Computed values

RPBE on r2SCAN+rVV10 geometries run on zero-bias MIM junction of FE Hf0.5Zr0.5O2(001) (Pca2_1) with Mo(110) on both sides, 8 cation planes thick, ordered alloy, bcc Mo strained to fit the film, abrupt single-domain model, polarization counted from cubic fluorite, with 1/2 O removed and 1/2 N added for each outermost cation at its top interface, polarized toward the top interface (remark: not checked against measurements) finished: internal electric field along the film normal (positive along the polarization) = -0.7 MV/cm
HSE06 run on monoclinic HfO2 (P21/c), Ti on Hf's site next to interstitial N, net spin 0 μB at charge +1 and 1 μB at charge 0, in a metastable form at charge 0 (remark: one charge is never the lowest (negative U); the host also self-traps holes; such energies were too low in their lab check) finished: vertical transition energy for radiative hole capture, initial charge state 0 = 2.63 eV, vertical valence-band-to-defect transition energy, initial charge +1 = 4.54 eV
LAK on r2SCAN geometries run on amorphous InGaZnO4 cooled from the melt at 3 K/ps, Zn atom (bonded to 4 O; to 5 O without the defect; 2.51 Å from the defect) at interstitial H (charge -1; as a hydroxyl; nearest metals Zn at 2.5 Å, In at 2.5 Å, Zn at 2.5 Å, In at 2.6 Å and Zn at 2.6 Å) (remark: such values missed their lab check; a learned potential made the glass; it may ionize in a larger cell; metals trap two of the electrons, and in HSE06 such forms are almost never as stable as charge +1; includes a lasting rearrangement of the glass) finished: ⁶⁷Zn C_Q = -30.4 MHz
r2SCAN run on β-silicon carbide, cobalt diffusing interstitially, path: the lowest for long-range travel, charge +1 (remark: not checked against measurements) finished: diffusion barrier at -1.5% volume change under isotropic (hydrostatic) strain = 2.299 eV, diffusion barrier at +1.5% volume change under isotropic (hydrostatic) strain = 2.139 eV, diffusion barrier with -2% equibiaxial strain applied in the (001) plane (most favourable orientation) = 2.282 eV, diffusion barrier with +2% equibiaxial strain applied in the (001) plane (most favourable orientation) = 2.012 eV, minimum hopping barrier among orientations at ε = -1% under uniaxial stress σ ∥ [110] = 2.172 eV, minimum hopping barrier among orientations at ε = +1% under uniaxial stress σ ∥ [110] = 2.095 eV
PW6B95-D3(BJ)//ωB97X-D3(BJ) run on the gas-phase protolysis MoO2F2 + (CH3)2NNH2 → MoO2(CH3N(CH3)NH)F + HF (remark: the same calculation in ωB97M-V missed its lab check on activation energies; the saddle lies below the separated products) finished: enthalpy of activation at 298 K (singlet pathway, from separated reactants) = -1.6 kJ/mol
r2SCAN ΔSCF on r2SCAN+rVV10 geometries run on α-cristobalite SiO2(101) with 4.9 Si-H per nm², C atom (in C5H9O2; bonded to H and 2 C) of reacted acetylacetone (enol) (turned into C5H9O2 (with H from the slab, on Si)), coverage 0.61 per nm² (remark: its lab check passed, but had no case like this; other products may be lower) finished: BE(C 1s) relative to E_vac of the surface prior to adsorption (single-line experimental calibration) = 289.17 eV
r2SCAN+rVV10 run on InP(110) slab, initially bare, with N surface coverage of 2.7 atoms per square nanometre, 1.47 nm² cell (remark: a rebuilt layer, which a real surface needn't reach) finished: q_P from Bader analysis before modification, averaged over surface P that will bond to 2 added N = -0.82 e, mean atoms-in-molecules (AIM) Bader charge after the modification for surface P having 2 added N in its coordination shell = 1.86 e
DD-PBE0 on HSE06 geometries run on cubic yttrium(III) oxide, substitutional bismuth on the yttrium site, charge -3, spin 1/2, on the Y site with 6 O at a mean 2.28 Å, about C1 symmetry (remark: this charge is never the stable one) finished: total bismuth spin population = 0.49 electrons, total oxygen spin population = 0.38 electrons, total yttrium spin population = 0.13 electrons
r2SCAN run on InAl3As4 (P-43m), Mg on Al's site, an ordered alloy finished: Q_Bader(Mg), q = 0 = 1.59 e, Q_Bader(Mg), q = -1 = 1.60 e
optB86b-vdW on r2SCAN geometries run on Ti3SiC2 (P63/mmc), Na migration by the vacancy mechanism, on Si's site, paired with a vacancy of Si (remark: not checked against measurements) finished: solute–vacancy binding energy (positive = attractive) = -0.06 eV
optB88-vdW//rev-vdW-DF2 run on reaction Rh(C2H4)2(acac)* + O* → Rh(C2H4)2* + CH3C(O)2CHC(CH3)O* on Rh(111) precovered with 7.6 O per nm², 1.57 nm² cell, acac: acetylacetonate (remark: the same calculation in rev-vdW-DF2 missed its lab check on clean surfaces' barriers; the layer has a lower arrangement that the search missed; the barrier may be too high, as the path starts above the reactants' lowest state; the layer rearranges into a higher form than its reference, and a lower one may exist; the search may have missed a lower arrangement of the layer; the barrier may be too low, as DFT didn't follow the whole path; DFT didn't follow the whole path) finished: transition-state energy relative to the separately adsorbed reactants = 2.00 eV
r2SCAN+rVV10 run on ordered GeSe0.25S0.75 (P-1), substitutional titanium on the germanium site, an ordered alloy, on the 2i site with 3 S neighbours at a mean 2.44 Å finished: shortest Ti–S bond length, q = +2 = 2.27 Å, Ti displacement from the ideal lattice site, charge state +2 = 0.74 Å, shortest Ti–S bond length, q = +1 = 2.39 Å, Ti displacement from the ideal lattice site, charge state +1 = 0.61 Å, shortest Ti–S bond length, q = 0 = 2.45 Å, Ti displacement from the ideal lattice site, charge state 0 = 0.67 Å
rev-vdW-DF2 with HSE06 band edges run on paraguanajuatite (bismuth triselenide), substitutional tantalum on the bismuth site, with the pure elements as reservoirs (remark: not checked against measurements) finished: formation energy for E_F in the middle of the band gap = -0.82 eV, energetically most favorable charge state, Fermi level halfway between VBM and CBM = 2 e
optB88-vdW//rev-vdW-DF2 run on SiH3Cl on Si-terminated tetragonal WSi2(112) with 8.0 preadsorbed Cl atoms per nm², 1.24 nm² cell (remark: the same calculation in rev-vdW-DF2 missed its lab check on clean surfaces; the surface itself rearranges; the layer has a lower arrangement that the search missed; may include a further rebuilding of the surface) finished: energy of adsorption (negative = exothermic) = -0.34 eV, adsorption energy penalty vs. the clean surface (positive = weaker binding) = 0.05 eV
PBEsol run on zinc-blende gallium(III) phosphide (F-43m), germanium interstitial, in the lowest form on its migration path (remark: a rival form or path lies close; not checked against measurements) finished: minimum principal component of the elastic dipole tensor for q = 0 (positive = expansive) = 5.6 eV, median of the three elastic dipole tensor eigenvalues for the defect with charge 0 (positive when the crystal tends to expand) = 11.9 eV, highest principal component of the elastic dipole tensor, P_max (charge state 0, positive for expansion of the host) = 21.8 eV
r2SCAN run on CoAl (Pm-3m), in uniaxial strain normal to (111), lateral lattice held (remark: run without spin, though a magnetic state lies lower at the highest stress) finished: normal stress σ along the in-plane [1-10] direction at the highest point of the stress-strain curve (σ > 0 in tension) = 15.4 GPa, in-plane normal stress perpendicular to [1-10] at maximum stress (tension positive) = 15.4 GPa, minimum Co–Al distance at maximum stress among atoms that are neighbors in the unstrained crystal = 2.52 Å, max. Co-Al interatomic distance at max. stress (zero-strain neighbor list) = 3.10 Å, d_min(Co–Co) at peak stress (neighbor pairs of the unstrained lattice) = 3.09 Å, length of the longest original Co–Co bond at the stress maximum = 3.09 Å
r2SCAN+rVV10+SOC run on Y_Mo+V_Se defect complex in free-standing 2H-MoSe2 single layer (remark: such values missed their lab check) finished: charge-state transition level (1+/0) referenced to the VBM = -0.22 eV, charge-state transition level (1+/0) under the CBM = 1.68 eV, (+1/0) charge transition level relative to the vacuum level = -5.70 eV, charge-state transition level (0/1-) referenced to the VBM = 0.63 eV, charge-state transition level (0/1-) under the CBM = 0.83 eV, (0/-1) charge transition level relative to the vacuum level = -4.85 eV
r2SCAN on HSE06 geometries run on wurtzite AlN (P63mc), Ca on Al's site next to Li on Al's site, charge 0, spin 1/2, about C1 symmetry, nucleus: Al with 4 N at 1.84 to 1.99 Å, 1.99 Å from the atom with the most spin (remark: the isotropic part lacks core polarization) finished: ²⁷Al isotropic hyperfine coupling constant = -6.59 MHz, ²⁷Al dipolar hyperfine coupling b (A_∥ = a_iso + 2b) = 1.73 MHz
PBEsol on r2SCAN+rVV10 geometries run on unsupported 6-cation-layer (001) slab cleaved from ferroelectric o-Hf0.5Zr0.5O2 (Pca21), polar axis c, Hf and Zr in alternate planes, 1×2 cell, with 2 × (OH⁻ added on the positive face and H⁺ added on the negative face), doped with 1 N for O and 1 F for O per 53 Å² cell, dopants in the middle layers (remark: not checked against measurements; sensitive to the arrangement of H; its sign can depend on which middle layer the dopants took) finished: doping-induced change in the vacuum level difference (positive polar surface minus negative polar surface) = -0.22 eV
transition-state theory on rev-vdW-DF2//r2SCAN+rVV10 run on hydroxylated (0001) surface of α-Al2O3 with a bridging OH density of 15.3 nm⁻², reaction Fe(CO)5 → Fe(CO)4* + CO (neutral ligand's displacement), 1.37 nm² cell (remark: not checked against measurements) finished: base-10 logarithm of the rate constant (s⁻¹) at 300 °C, with the adsorbed state as the initial state = -1.6, base-10 logarithm of the rate constant (s⁻¹) at 400 °C, with the adsorbed state as the initial state = 0.7
PBE0-D3(BJ)//ωB97X-D3(BJ) run on intermediate of the gas-phase ligand exchange Ru(MeCp)2 + AlCl3 → Ru(MeCp)Cl + Al(MeCp)Cl2, singlet, with both the old and the new bonds (remark: not checked against measurements) finished: enthalpy relative to the separated reactants at 298 K = 59.1 kJ/mol
PBEsol on HSE06 geometries run on baddeleyite (zirconium oxide), substitutional carbon on the oxygen site neighboring substitutional niobium on the zirconium site, charge 0, spin 1/2, on the O site with 4 Zr at a mean 2.21 Å, about C1 symmetry, nucleus: Zr with 6 O at 2.04 to 2.29 Å and 1 C at 2.38 Å, 2.38 Å from the atom with the most spin (remark: this charge is never the stable one) finished: local spin population from Voronoi analysis = 0.067 electrons
G0W0@ωB97X-D3(BJ)//ωB97X-D3(BJ) run on gaseous MoCpH(CO)2, name: dicarbonyl(cyclopentadienyl)hydridomolybdenum (remark: not checked against measurements; a ground state's spin is unsure) finished: IE of occupied level 13, numbered from the top with degenerate levels merged = 18.0 eV, IE of occupied level 14, numbered from the top with degenerate levels merged = 18.1 eV, IE of occupied level 15, numbered from the top with degenerate levels merged = 18.5 eV, IE of occupied level 16, numbered from the top with degenerate levels merged = 23.0 eV, IE of occupied level 17, numbered from the top with degenerate levels merged = 27.4 eV, IE of occupied level 18, numbered from the top with degenerate levels merged = 33.6 eV
G₀W₀@r2SCAN + r2SCAN+rVV10 relaxation energies run on tungstenite (tungsten disulphide) (P63/mmc), substitutional gold on the tungsten site (remark: spin-orbit coupling matters here, and is left out; less sure for a partly filled d or f shell; not converged with the cell's size; not checked against measurements) finished: charge-state transition level (1+/0) referenced to the VBM = 0.12 eV
LDA run on aluminum-doped ZrO2, monoclinic P21/c polymorph, 12.5% cation-site substitution, 3.12% of O sites vacant as compensation, clamped to the polar phase's (111) plane at +2% biaxial strain, in its own lowest orientation, one quasi-random Zr28Al4O62 cell (remark: not checked against measurements; the polar phase is strongly distorted) finished: energy above the polar Pca2_1 film = 12.8 meV per formula unit
ωB97M-V//ωB97X-D3(BJ) run on product complex of the gas-phase protolysis Hf(N(CH3)2)3Cp + HCl → Hf(N(CH3)2)2CpCl + HN(CH3)2, singlet (remark: not checked against measurements) finished: enthalpy relative to the separated reactants at 298 K = -158.6 kJ/mol
r2SCAN run on molybdenum (Mo) (Im-3m), unsupported 1.18-nm-thick nanosheet with (111) faces, made, 13 atomic layers, with 5.8 F atoms/nm² adsorbed in an ordered layer on the top face, 300 K, current along [10-1], by projection on atomic spheres finished: relative contribution of atomic layer 6 from the top to the ballistic conductance = 6.3 %, relative contribution of atomic layer 7 from the top to the ballistic conductance = 6.4 %, relative contribution of atomic layer 8 from the top to the ballistic conductance = 7.2 %, relative contribution of atomic layer 9 from the top to the ballistic conductance = 5.7 %, relative contribution of atomic layer 10 from the top to the ballistic conductance = 7.5 %, relative contribution of atomic layer 11 from the top to the ballistic conductance = 10.5 %
PBEsol ΔSCF on r2SCAN+rVV10 geometries run on bare cubic TaN(100), distorted, C atom (bonded to H and 3 F) of intact adsorbed CHF3, coverage 0.65 per nm² (remark: not checked against measurements; the thin slab distorts; the surface is metastable, as it has a lower form; the slab is probably too thin, so it may be 0.4 eV off) finished: E_B(C 1s) + φ(adsorbate-free surface) − E_B(C 1s of gaseous CHF3, site bonded to H and 3 F) = -2.78 eV
RPBE run on SiO2 on Si0.75Ge0.25(110) with the in-plane lattice parameter of the Si0.75Ge0.25 fixed to that of Si, Si dangling bond (backed by three Si, a centre of the Pb family) near the interface, 0.7 Å into the Si0.75Ge0.25 from interface 2, total charge 0, reaction: Si-H → H in one of that atom's back bonds (remark: one path at one site in one model; the end is hardly a minimum; the same calculation in HSE06 missed its lab check) finished: reverse barrier = 0.00 eV, reaction energy ΔE_r (E_FS − E_IS) = 1.85 eV
r2SCAN ΔSCF on r2SCAN+rVV10 geometries run on bare NiSi(010), in the setting Pnma, whose b is the shortest axis, C atom (bonded to 3 H and Al, and to Ni of the surface) of intact adsorbed AlMe2(OiPr), coverage 0.44 per nm² (remark: not checked against measurements; the thin slab distorts; the surface is metastable, as it has a lower form; at best metastable, as a reacted form is lower) finished: C 1s CLS (reference: C bonded to 3 H and Al in gas-phase Al(CH3)2(OiPr), work function φ of the adsorbate-free surface added) = -1.20 eV, initial-state part of the C 1s shift (relative to C bonded to 3 H and Al in gaseous AlMe2(OiPr), after adding the adsorbate-free surface's work function) = 1.28 eV, final-state (screening) part of the C 1s shift (relative to C bonded to 3 H and Al in gaseous AlMe2(OiPr), after adding the adsorbate-free surface's work function) = -2.48 eV
a mean-field microkinetic model on r2SCAN+rVV10//rev-vdW-DF2 (worse than guessing on published processes) run on thermal ALD of CuAl2 on Al/Cu-terminated θ-CuAl2(101) from [Cu(Me-amd)]2, then Al(CH3CH(CH2)CH3)3, doses: 10 Pa for 2 s then 100 Pa for 10 s, with 5 s purges, Me-amd: N,N'-dimethylacetamidinate (remark: this model missed its lab check; growth from the precursor alone may be false; the precursor already loosens a ligand as it lands; the model has no sink for the precursor's carbon, so any that stays limits growth; saturation is unsure, as dense layers rebuild the surface; no growth of CuAl2, with solid C favoured; that may be false, as this functional puts deposition too far uphill; the co-reactant alone keeps depositing its own metal) finished: net Al loading per cycle at T = 100 °C = 0.00 atoms/nm², net Cu loading per cycle at T = 100 °C = 0.00 atoms/nm², net Al loading per cycle at T = 200 °C = 0.00 atoms/nm², net Cu loading per cycle at T = 200 °C = 0.00 atoms/nm², net Al loading per cycle at T = 300 °C = 0.00 atoms/nm², net Cu loading per cycle at T = 300 °C = 0.00 atoms/nm²
r2SCAN+rVV10 on rescaled PBEsol geometries run on ruthenium metal (Ru) (P63/mmc), manganese impurity atom on the (0001) facet, unreconstructed, with the B step (close-packed, with a triangular microfacet), on the vicinal (01-19) surface with terraces 10.5 Å wide on average, between A and B steps in turn, one Mn per 8.1 Å of step, with Mn in place of a top-layer Ru atom in the terrace's middle (remark: relaxed with another moment than this method's; this functional magnetizes the slab) finished: Mn magnetic moment = 3.8 Bohr magnetons